Within r2SCAN+rVV10, NaRu(OH)6 (space group R-3) is found to have a largest local moment of 1.62 μ_B, a saturation magnetization of 0.00 T and a magnetic energy difference ΔE = E_other − E_FM (lowest-energy other order) of -13 meV per magnetic atom.